Q: What does ωB97M-V//ωB97X-D3(BJ) give for cleavage of the TaO–F bond in gas-phase TaOF (remark: not checked against measurements; spin-contaminated)?
A: The bond cleavage energy at 0 K is 5.90 eV.